{"formula": "Nb2O3", "sg": "C2/c", "xc": "r2SCAN", "rms displacement along one axis at 0 K (Nb) [Å]": 0.030, "rms displacement along one axis at 0 K (O) [Å]": 0.051}
{"formula": "RbDyO2", "sg": "R-3m", "case": "at T = 300 K", "xc": "r2SCAN", "frequency below which heat is carried (50%) [cm-1]": 84, "frequency below which heat is carried (90%) [cm-1]": 157}
{"formula": "NaCrSeS", "sg": "R3m", "case": "at 300 K", "xc": "r2SCAN", "frequency below which heat is carried (50%) [cm-1]": 89, "frequency below which heat is carried (90%) [cm-1]": 159}
{"formula": "Na3AuO2", "sg": "P4_2/mnm", "xc": "r2SCAN", "mean on site force constant (Na) [N/m]": 60, "mean on site force constant (Au) [N/m]": 204, "mean on site force constant (O) [N/m]": 162}